Simulation summary

Formula & Symmetry & System & Functional & Remark & Result & experiment \\
\hline
UWC$_2$ & Pnma & - & r2SCAN & - & density 14.58 g/cm³; energy above competing phases -161 meV/atom; cohesive energy 7.54 eV/atom; states at Fermi level 0.56 per eV per atom & - \\
Sr2CaO3 & P-3m1 & (10-12) surface & r²SCAN+rVV10 & - & surface energy 0.78 J/m2 & - \\
Hf$_3$SnN$_2$(0001) slab & P6$_3$/mmc & - & RPBE & on the Hf side of (0001), nearest to Hf & barrier to splitting gaseous N2 in RPBE 0.02 eV & - \\
Sc$_2$CuGa$_3$ & Pmm2 & - & r2SCAN & - & elongation of the equilibrium shape 1.02; flatness of the equilibrium shape 1.25; mean surface energy of the equilibrium shape 1.307 J/m²; formation energy of a 5 nm particle -0.419 eV per atom; sphericity of the equilibrium shape 0.93 & - \\
Ca$_3$Al$_2$O$_6$ (C3A) & I4/mmm & - & r2SCAN & - & density 3.56 g/cm³; energy above competing phases 42 meV/atom; cohesive energy 6.02 eV/atom & Ca3Al2O6 (cubic, Pa-3): density 3 g/cm³ (theoretical) \\
LiSmS2 & R-3m & - & r2SCAN & - & formation energy -2.08 eV/atom & - \\
MgCdTe2 & P-4m2 & (112) surface & r2SCAN & - & ionization potential 5.84 eV & - \\
Sn$_2$O$_3$ (ditin trioxide) & R$\bar{3}$ & - & a fit to the RPA's screening (on r²SCAN's bands) & - & inverse range of the screening 1.26 Å⁻¹ & - \\